tetragonal Zn4GeSi3N8 (P-4), aluminum at the zinc position (site 3 of 3), 1 out of 8 by r2SCAN meta-GGA => lattice constant a 4.474 Å, c lattice constant 8.417 Å, mean distance between the dopant and its 4 nearest neighbours 1.921 Å, ΔV_atom/V_atom 0.187 %
hexagonal MoWTe4 (P-6m2), indium at the molybdenum position, 1 out of 4 by rev-vdW-DF2 (remark: doubtful) => total spin moment per cell 0.330 μB, largest local magnetic moment (spin contribution) 0.119 μB
orthorhombic Ga3P2As (010) (Imm2), 5.8 Å thick by HSE06@PBE => calculated band gap Eg 0.74 eV
HgCdSTe (R3m), (11-20) surface, 6.7 Å film by r2SCAN meta-GGA => calculated band gap Eg 1.53 eV
rock-salt MgSe (Fm-3m), neutral Se vacancy, 54-atom cell, Se-rich by PET-OMat-S (machine-learned potential) => formation energy 4.09 eV
GeSi2N4 (P21/m) by DFT (PBE) => calculated band gap Eg 3.58 eV
hexagonal MgLi11 (P-6m2), cadmium at the lithium position (site 4 of 6), 1 out of 44 by DFT (PBEsol) => substitutional energy -0.61 eV
In4P3As (I212121) by PET-MAD-S 1.6+D3(BJ) (machine-learned potential) => Voigt–Reuss–Hill shear modulus 28.21 GPa, VRH-averaged elastic modulus E 73.83 GPa
SnO2 (P3221), (0001) surface, 12.5 Å film by r2SCAN meta-GGA => average nearest-neighbor distance 1.952 Å, slab thickness d between the centres of the outermost atoms 9.762 Å, closest atom–atom distance 1.916 Å
rhombohedral B4N3P (R-3m), freestanding sheet, 1 monolayer by PBE+D3(BJ) (remark: doubtful) => ionization potential (IP) 5.83 eV
PbSeO3 (P21/m), sheet, 2 layers by PBE0@PBE => ionization potential (IP) 7.12 eV
monoclinic Cu4AgCo2 (100) (C2/m), 10.5 Å thick by DFT (PBE) => average nearest-neighbor distance 2.473 Å, slab thickness d between the centres of the outermost atoms 9.857 Å, closest atom–atom distance 2.266 Å